Compound & Space group & Case & Method & Total spin population on the C atoms [electrons] & Total spin population on the F atoms [electrons] & Total spin population on the Si atoms [electrons] \\
\hline
4H-SiC & P63mc & F on C's site next to a vacancy of C, 4H polytype, charge 0, spin 1/2, on the quasi-cubic site of C and the quasi-cubic site of C, about C1 symmetry & PBEsol on HSE06 geometries & 0.23 & 0.09 & 0.68 \\